Within DD-PBE0 on HSE06 geometries, B on Ga's site next to Li on Ga's site in wurtzite GaN [P63mc] (charge -1, spin 1/2, about C1 symmetry, nucleus: Ga with 4 N at 1.93 to 2.00 Å, 4.38 Å from the atom with the most spin) (remark: the isotropic part lacks core polarization) is found to have a ⁶⁹Ga isotropic hyperfine coupling of 27.8 MHz and a ⁶⁹Ga anisotropic hyperfine parameter b (A∥ = a + 2b) of 7.31 MHz.